When the (010) facet of AuZn5 intermetallic (P21/m) (slab thickness = 4.0 Å) is calculated with DFT (PBEsol), the average DOS within approximately ±0.2 eV of the Fermi level is 0.438 states/eV per atom.

We ran hybrid DFT (HSE06) on the (010) surface of Pd2Sn (Pnma) (8.7 Å film) and found that its average DOS within approximately ±0.2 eV of the Fermi level is 0.355 states/eV per atom.

We ran DFT (r2SCAN) on a (001) film of Fe2Ir5Ni2 (about 11 Å thick (on the ordered crystal's own axes), with Mn for the outermost Fe) and found that its magnetization M is 0.80 Bohr magnetons per atom.

We ran DFT (LDA) on the neutral O interstitial (O_i) in SrZn3Ga2 intermetallic (P6/mmm) (36-atom supercell, elemental reference states) (remark: doubtful: it includes the strain energy of another functional's geometry) and found that its formation energy is -3.80 eV.